Simulation summary

When SiCl4 on free-standing monolayer MoS2 with 1/16 of the top-layer S atoms removed (adsorbed without dissociation, 0.72/nm²) is calculated with r2SCAN+rVV10, the surface distortion energy is 0.00 eV, the adsorbate strain energy (distortion/interaction analysis) is 0.00 eV, the adsorbate-slab interaction energy, excluding deformation energies is -0.43 eV, the ΔE_c,nl on adsorption (nonlocal dispersion term) is -0.32 eV, the change in zero-point vibrational energy on adsorption is 0.01 eV and the highest harmonic wavenumber of the adsorbate is 613 cm^-1. We ran transition-state theory on r2SCAN+rVV10 on NH3 adsorbed on a full inhibitor layer of (dimethylamino)trimethylsilane (bound by SiMe3(NMe2) + H* → SiC3H9* + C2H7N; 0.7 per nm²) on methylated amorphous SiO2 (a model of SiOCH), with 2.8 Si-CH3 and 1.4 OH per nm² (1.45 nm² cell) (remark: this method missed its lab check on layers' densities and losses; one patch of a glass that a learned potential made; the slab may have a lower form) and found that its activation energy of non-dissociative desorption at 250 °C (Arrhenius) is 0.25 eV, its log10(A_des / s⁻¹) for molecular desorption at 250 °C is 14.1, its log10 of the rate coefficient for molecular desorption in s⁻¹ at 150 °C is 11.1, its log10 of the rate coefficient for molecular desorption in s⁻¹ at 250 °C is 11.7, its log10 of the rate coefficient for molecular desorption in s⁻¹ at 350 °C is 12.0 and its log10 of the rate coefficient for molecular desorption in s⁻¹ at 450 °C is 12.3. We ran RPBE on r2SCAN geometries on a struck Ge lattice atom in germanium (Fd-3m) (struck atom bonded to 4 Ge, 20.6 eV transferred, single event, 144 atoms per cell, 0 K, initial momentum along [-1 0.19 0], 47° off the direction to a bonded atom, Ge lying 4.5 Å downrange at a lateral offset of 1.5 Å) (remark: not checked against measurements) and found that its highest potential energy of any trajectory frame, referenced to the ideal crystal is 15.24 eV. When CHCCCH adsorbed on the Mo (110) facet is calculated with r2SCAN+rVV10//rev-vdW-DF2 (remark: the same calculation in rev-vdW-DF2 missed its lab check), the adsorption energy E_ads (negative = bound) is -6.32 eV and the E_f (vs. CH4(g), H2(g)) is 3.41 eV. We ran harmonic transition-state theory on r2SCAN+rVV10//rev-vdW-DF2 on CH2CNH(a) → CH2CN(a) + H(a) on NiSi(111)-Ni/Si (remark: the same calculation in rev-vdW-DF2 missed its lab check on barriers; the surface itself rearranges) and found that its log₁₀ of the forward rate constant k_f (s⁻¹) at 200 °C is 1.0, its log₁₀ of the forward rate constant k_f (s⁻¹) at 300 °C is 3.1, its log₁₀ of the forward rate constant k_f (s⁻¹) at 400 °C is 4.7, its lg(k_rev/s⁻¹) at 300 °C, site-normalised, unit coverages is -0.9 and its log10 of the probability of reaction per surface impingement from the gas at 300 °C is 0.0. We ran BEEF-vdW on rescaled rev-vdW-DF2 geometries on Ta_Si in NiSi2(111) (Si termination, depth 4.6 Å) (remark: the same calculation in rev-vdW-DF2 missed its lab check on pure metals) and found that its substitution energy of Ta for Si relative to bulk Ta and bulk Si is 0.81 eV. When one Co atom on a free-standing 1H-MoSe2 sheet with a MoSe3 vacancy complex cut from the top side, three Se neighbours of the missing Mo being absent is calculated with HSE06+rVV10 on r2SCAN+rVV10 geometries (remark: the same calculation in r2SCAN+rVV10 missed its lab check), the E_b at the lowest-energy site, relative to the free atom (positive = bound) is 3.89 eV and the energy at the most stable site relative to an adatom on the pristine sheet is -2.77 eV. When an isolated pair of neutral La and Au atoms (lowest electronic state found, relative to the separate atoms) is calculated with scalar-relativistic PBE0 (remark: not checked against measurements), the potential energy of interaction with the atoms 1.5 Å apart is 34.28 eV, the potential energy of interaction with the atoms 1.6 Å apart is 21.42 eV, the potential energy of interaction with the atoms 1.8 Å apart is 7.605 eV, the potential energy of interaction with the atoms 2 Å apart is 1.443 eV, the potential energy of interaction with the atoms 2.2 Å apart is -1.279 eV and the potential energy of interaction with the atoms 2.4 Å apart is -2.562 eV. When a free-standing (010) film of 6 cation layers cut from monoclinic (P21/c) Hf0.5Zr0.5O2 (Hf and Zr in alternate planes, at +3% biaxial strain, bare) is calculated with HSE06 on r2SCAN+rVV10 geometries (remark: not checked against measurements; the k-mesh can miss a band edge), the EA (bulk band edge, higher-vacuum-level surface) is 3.52 eV and the E_vac − E_CBM(bulk) at the face with the lower vacuum level is 3.42 eV. When an intermediate of the gas-phase insertion Ti(CH3)Cl3 + SiH2 → Ti(SiH2Cl)(CH3)Cl2 (singlet, with both the old and the new bonds) is calculated with ωB97M-V//ωB97X-D3(BJ) (remark: not checked against measurements), the relative enthalpy at 298 K (vs. separated reactants) is -133.2 kJ/mol. When two CsCl-type NiAl(110) electrodes joined by 3.4 Cl atoms per nm² (bottom-to-top order, close-packed directions parallel) is calculated with DFT (PBEsol) (remark: the same calculation in r2SCAN missed its lab check; an idealized interface; a lower structure may exist), the W_sep,min is 2.16 J m-2. When I at the As position in gallium monoarsenide is calculated with HSE06 hybrid DFT (remark: a further charge may be stable), the highest stable charge state is 2 e and the minimum stable charge q_min is 0.00 e. We ran r2SCAN+rVV10 on wurtzite Al0.75Sc0.25N doped with 8.33% Y on the cation sites (film orientation (0001), 0% biaxial strain, single quasi-random Al32Sc12Y4N48 supercell, mono-domain) (remark: not checked against measurements) and found that its stiffness matrix element C11 is 292 GPa, its stiffness matrix element C12 is 149 GPa, its stiffness matrix element C13 is 128 GPa, its stiffness matrix element C33 is 224 GPa and its stiffness matrix element C44 is 96 GPa. We ran HSE06 (partly with r2SCAN force constants) + T-matrix and Boltzmann transport on F on N's site in BN (F-43m) (charge +2, no free-carrier scattering, 1e20 defects/cm³) (remark: the same calculation in r2SCAN missed its lab check on dopants that give free carriers) and found that its avg. phonon-defect scattering rate (ΔM only, f = 3 THz) is 0.0034 ns⁻¹, its avg. phonon-defect scattering rate (ΔM only, f = 4 THz) is 0.011 ns⁻¹, its avg. phonon-defect scattering rate (ΔM only, f = 6 THz) is 0.062 ns⁻¹, its avg. phonon-defect scattering rate (ΔM only, f = 8 THz) is 0.22 ns⁻¹, its avg. phonon-defect scattering rate (ΔM only, f = 12 THz) is 1.7 ns⁻¹ and its avg. phonon-defect scattering rate (ΔM only, f = 16 THz) is 8.7 ns⁻¹. When a N–Zn defect pair (N_O–Zn_i) in zinc monoxide (charge +2, spin 1/2, about C1 symmetry, nucleus: Zn with 4 O at 1.92 to 2.26 Å, 1 N at 2.11 Å and 5 Zn at 2.48 to 2.65 Å, part of the defect, 2.11 Å from the atom with the most spin) is calculated with PBEsol on HSE06 geometries (remark: the isotropic part lacks core polarization), the isotropic hyperfine coupling constant of ⁶⁷Zn is -14.1 MHz and the ⁶⁷Zn anisotropic hyperfine constant b (A∥ = a + 2b) is -0.81 MHz. We ran r2SCAN+rVV10 on the etch step *Hf + *OH + HBr(g) → *Hf-Br + H2O(g) (HBr turning OH into H2O; once the site has reacted with 1 HBr) on m-HfO2(-111), clean surface (simulation cell with a 1.31 nm² cross-section parallel to the surface) (remark: other bonds change too) and found that its Hf-Br distance of the newly formed bond in the product is 2.70 angstrom. When an anatase TiO2/SnO2 (001) superlattice (2 and 2 cation planes in turn, stress-free, space group Pmma, the ideal anatase cell's axes a ≤ b, single domain at 0 K and fixed strain) is calculated with r2SCAN+rVV10 with PBEsol's Born charges and ε∞ (remark: this method missed its lab check), the mean static relative permittivity is 50.7, the static dielectric constant perpendicular to the layers is 13.6, the static relative permittivity along the a axis is 64.8, the static dielectric tensor component ε_bb is 73.8 and the static permittivity parallel to the c axis is 13.6. When an In dangling bond (backed by two As and two O) near the interface of Al2O3 on In-terminated InAs(001) (1.0 Å into the InAs from interface 1, the upper cation-terminated (001) face of InAs against Al2O3, total charge 0, reaction: In• + H2 → In-H + H) is calculated with r2SCAN+rVV10 + transition-state theory with a kT/h prefactor (remark: one path at one site in one model; the released atom ends up bonded, not free; may include a change elsewhere in the stack; a carrier stays in the bands, so the reacting atoms have another charge; not checked against measurements), the log10 k_f (k_f in s⁻¹, ZPE-corrected) at 125 °C is -8.9, the log10 k_f (k_f in s⁻¹, ZPE-corrected) at 400 °C is 0.2, the decadic logarithm of the ZPVE-corrected rate constant of the reverse reaction in s⁻¹ at 125 °C is 5.2 and the decadic logarithm of the ZPVE-corrected rate constant of the reverse reaction in s⁻¹ at 400 °C is 8.6. We ran ωB97X-D3(BJ) on gaseous Al(acac)2⁻ (singlet, anion of: bis(acetylacetonato)aluminium) (remark: a ground state's spin is unsure) and found that its zero-point energy is 6.093 eV. We ran HSE06 + Boltzmann transport with a constant mean free path on ZnCaSi (P63/mmc) (at the r2SCAN equilibrium geometry) (remark: not checked against measurements; its Fermi surface is small, so slight doping could change this greatly) and found that its transverse Lorentz-force magnetoresistance Δρ/ρ (mean over three axes, B × MFP = 100 T nm) is 2.7 %, its transverse Lorentz-force magnetoresistance Δρ/ρ (mean over three axes, B × MFP = 1000 T nm) is 170 %, its longitudinal Lorentz-force magnetoresistance Δρ/ρ_0 (three-axis mean, B × mean free path = 100 T nm) is 0.20 % and its longitudinal Lorentz-force magnetoresistance Δρ/ρ_0 (three-axis mean, B × mean free path = 1000 T nm) is 3.4 %. We ran DD-PBE0 on HSE06 geometries on Zn at the Ga position in beta-gallium sesquioxide (defect charge 0, S = 1/2, Ga position (4 × O, d_avg = 1.84 Å), ~Cs point symmetry) and found that its net spin magnetization summed over all Ga sites is -0.02 electrons, its net spin magnetization summed over all O sites is 1.00 electrons and its net spin magnetization summed over all Zn sites is 0.01 electrons. When the gas-phase reaction La(tBu)3 → LaH(tBu)2 + Me2C=CH2 is calculated with transition-state theory on ωB97M-V//PBE0-D3(BJ) (remark: not checked against measurements; the saddle lies below the separated products), the common logarithm of the unimolecular rate coefficient in the high-pressure limit (s⁻¹), 200 °C is 7.1, the common logarithm of the unimolecular rate coefficient in the high-pressure limit (s⁻¹), 300 °C is 8.2 and the common logarithm of the unimolecular rate coefficient in the high-pressure limit (s⁻¹), 400 °C is 8.9. We ran r2SCAN+rVV10 on one Ca atom on free-standing pristine monolayer 1H-WSe2 (where it lands, in a periodic sheet of 81 atoms) (remark: the spin state depends on the k-mesh) and found that its top filled electronic level, measured from the vacuum level on the side where the atom sits is -3.45 eV and its E_LUMO − E_vac (atom side) is -3.36 eV. When Li at the Zr position in monoclinic zirconium(IV) oxide (P21/c) (N↑ − N↓ equivalent to 1 μB at q = -2 and 0 μB at q = -3) is calculated with r2SCAN meta-GGA (remark: one charge is never the lowest (negative U); from an extrapolated curve; such barriers missed their lab check, and real ones can be far lower), the ΔE_b for e⁻ capture (Marcus), initial charge state -2 is 1.55 eV.